TaTiN<sub>3</sub> [Pnma] by HSE -> lowest formation energy of an A<sub>B</sub> + B<sub>A</sub> antisite defect pair -0.15 eV
Co<sub>2</sub>YGe<sub>2</sub> [I4/mmm] by r²SCAN -> lowest formation energy of an A<sub>B</sub> + B<sub>A</sub> antisite defect pair 2.41 eV
WScN<sub>3</sub> [R3c] by r²SCAN -> lowest formation energy of an A<sub>B</sub> + B<sub>A</sub> antisite defect pair 1.48 eV
Zn<sub>11</sub>K [I4<sub>1</sub>/amd] by r²SCAN (remark: another defect is cheaper) -> lowest formation energy of an A<sub>B</sub> + B<sub>A</sub> antisite defect pair 2.99 eV
Ga<sub>4</sub>NiMg [Cmcm] by r²SCAN -> lowest formation energy of an A<sub>B</sub> + B<sub>A</sub> antisite defect pair 0.66 eV
GaCo<sub>4</sub>Mn<sub>2</sub>Ge [R-3m] by r²SCAN -> lowest formation energy of an A<sub>B</sub> + B<sub>A</sub> antisite defect pair 0.02 eV
L12 CoNi3 [Pm-3m] by r²SCAN -> lowest formation energy of an A<sub>B</sub> + B<sub>A</sub> antisite defect pair -0.11 eV
AlCdAgTe<sub>3</sub> [Cm] by r²SCAN -> lowest formation energy of an A<sub>B</sub> + B<sub>A</sub> antisite defect pair 0.13 eV
Ni<sub>5</sub>Mn<sub>3</sub> [Cmmm] by r²SCAN -> lowest formation energy of an A<sub>B</sub> + B<sub>A</sub> antisite defect pair 0.06 eV
Al<sub>3</sub>Zr<sub>5</sub>Mg [P6<sub>3</sub>/mcm] by r²SCAN -> lowest formation energy of an A<sub>B</sub> + B<sub>A</sub> antisite defect pair 0.85 eV
HgSnSe [P21/m] by r2SCAN+rVV10 -> lowest formation energy of an A<sub>B</sub> + B<sub>A</sub> antisite defect pair 0.53 eV
Fe<sub>3</sub>Zr<sub>2</sub>Ge [P6<sub>3</sub>/mmc] by r²SCAN -> lowest formation energy of an A<sub>B</sub> + B<sub>A</sub> antisite defect pair 0.84 eV
BaGeN [P4/nmm], elements: metals by r²SCAN -> lowest formation energy of an A<sub>B</sub> + B<sub>A</sub> antisite defect pair 2.71 eV
Zn<sub>11</sub>Na [I4<sub>1</sub>/amd] by r²SCAN -> lowest formation energy of an A<sub>B</sub> + B<sub>A</sub> antisite defect pair 1.98 eV
La3Pd6Al2 [Im-3m] by r²SCAN (remark: another defect is cheaper) -> lowest formation energy of an A<sub>B</sub> + B<sub>A</sub> antisite defect pair 1.10 eV
MgCu<sub>2</sub>GeTe<sub>4</sub> [I-42m], elements: metals by r2SCAN+rVV10 -> lowest formation energy of an A<sub>B</sub> + B<sub>A</sub> antisite defect pair 0.20 eV
Os3Rh [P-6m2] by r²SCAN -> lowest formation energy of an A<sub>B</sub> + B<sub>A</sub> antisite defect pair 0.01 eV
filled skutterudite Ru<sub>4</sub>CaAs<sub>12</sub> by r²SCAN (remark: another defect is cheaper) -> lowest formation energy of an A<sub>B</sub> + B<sub>A</sub> antisite defect pair 2.81 eV
ScHf3N4 [Pm-3m], elements: metals by r²SCAN -> lowest formation energy of an A<sub>B</sub> + B<sub>A</sub> antisite defect pair 0.04 eV
Os<sub>2</sub>Ge [Pnma] by r²SCAN -> lowest formation energy of an A<sub>B</sub> + B<sub>A</sub> antisite defect pair 0.44 eV
LaCuTeS [P21/c] by r2SCAN+rVV10 (remark: another defect is cheaper) -> lowest formation energy of an A<sub>B</sub> + B<sub>A</sub> antisite defect pair 4.31 eV
NiHf<sub>2</sub> [I4/mcm] by r²SCAN -> lowest formation energy of an A<sub>B</sub> + B<sub>A</sub> antisite defect pair 2.10 eV
Zn<sub>2</sub>Ru<sub>2</sub>B [Cmcm] by r²SCAN -> lowest formation energy of an A<sub>B</sub> + B<sub>A</sub> antisite defect pair 0.25 eV
Sc<sub>3</sub>BiS<sub>6</sub> [P2<sub>1</sub>/m] by r²SCAN -> lowest formation energy of an A<sub>B</sub> + B<sub>A</sub> antisite defect pair 0.59 eV